First-principles data

Al3B2N6Sc [P3m1]; PBE; CBM effective mass 2.54 m₀